Computed values

With r2SCAN+rVV10, we obtain for CsRb2InBi2 (space group Ibam) a minimum indium–bismuth bond distance d_min of 3.00 Å, a minimum rubidium–bismuth bond distance d_min of 3.66 Å and a minimum cesium–bismuth bond distance d_min of 3.87 Å.